compound & space group & system & method & remark & specific surface energy [J/m²] \\
\hline
CoAl & P63/mmc & (10-10) surface, 9.3 Å film & DFT-PBE & doubtful: it includes the strain energy of another functional's geometry & 1.13 \\
epsilon-Ti2N & P42/mnm & (100) surface, 12.4 Å film & SevenNet-l3i5 (machine-learned potential) & - & 1.87 \\
zinc-blende gallium nitride(110) surface & F$\bar{4}$3m, no. 216 & t$_{film}$ = 8.0 Å & DFT-PBE & - & 1.72 \\
Fe$_3$Ni$_2$(100) surface & C2/m, no. 12 & t$_{film}$ = 11.3 Å & DFT-PBEsol & doubtful: the cells may differ in a second way, such as a distortion that only some of them made, so their differences needn't come from the stated change & 2.45 \\